Simulation summary

According to DFT-r2SCAN, Li2CdHfF8 (I-4) has an average volume per atom of 11 Å3/atom.
According to r2SCAN+U, Ce2AcUO8 (Pmmm) has a principal EFG component Vzz at the Ac site of -2.36 ×10²¹ V/m² and an asymmetry parameter η of the Ac EFG tensor of 0.85.